Hf0.5Zr0.5O2 in the tetragonal P42/nmc structure with Al replacing 6.25% of the cations and H replacing 3.12% of the anions, 0 GPa, Hf15Zr15Al2O62H2 quasirandom supercell, single configuration by DFT (r2SCAN) (remark: not checked against measurements; the tetragonal cell is distorted, and is tetragonal only on average; the cell is held, and may deform if free) => mean electronic dielectric constant 4.77
P42/nmc-phase Hf0.25Zr0.75O2 whose cation sites are 6.25% Sr and whose O sites are 3.12% vacant, the vacancies compensating the dopant, 0 GPa, Zr23Hf7Sr2O62 quasirandom supercell, single configuration by hybrid DFT (HSE06) (remark: not checked against measurements; the tetragonal cell is distorted, and is tetragonal only on average; nearer to cubic than to tetragonal) => mean electronic dielectric constant 4.55
nitrogen-doped t-HfO2 (P42/nmc), anion-site dopant fraction 3.12%, compensating oxygen-vacancy fraction 1.56% of O sites, epitaxially constrained to the polar phase's 0% biaxially strained (001) plane, in its own most stable orientation, Hf32O61N2 cell by DFT (r2SCAN) (remark: not checked against measurements; the tetragonal cell is distorted, and is tetragonal only on average) => mean electronic dielectric constant 4.78
HfO2:Mg,W (3.12 and 3.12 cat%, respectively) in the monoclinic P21/c phase, 0 GPa, Hf30MgWO64 quasirandom supercell, single configuration by DFT (LDA) (remark: not checked against measurements) => mean electronic dielectric constant 5.05
tetragonal (P42/nmc) Hf0.75Zr0.25O2 doped with 3.12 at.% Si (cation basis), 0 GPa, Hf23Zr8SiO64 quasirandom supercell, single configuration by hybrid DFT (HSE06) (remark: not checked against measurements; the tetragonal cell is distorted, and is tetragonal only on average) => mean electronic dielectric constant 4.44
ZrO2 in the tetragonal P42/nmc phase with 6.25% calcium and 12.5% niobium substitution on the cation sublattice, 0 GPa, Zr26Nb4Ca2O64 quasirandom supercell, single configuration by DFT (LDA) (remark: not checked against measurements; the cell is held, and may deform if free) => mean electronic dielectric constant 5.71
polar orthorhombic (Pca21) Hf0.75Zr0.25O2 with Mg on 6.25% of the cation sites and compensating vacancies on 3.12% of the O sites, stress-free, one quasi-random Hf23Zr7Mg2O62 cell by r2SCAN+rVV10 (remark: not checked against measurements) => mean electronic dielectric constant 4.67
tetragonal (P42/nmc) Hf0.5Zr0.5O2 doped with 12.5 at.% Ti (cation basis), +2% biaxial strain relative to the polar phase's (111) plane, lowest-energy orientation for this phase, one Hf14Zr14Ti4O64 SQS cell by DFT (LDA) (remark: not checked against measurements; the tetragonal cell is distorted, and is tetragonal only on average) => mean electronic dielectric constant 5.49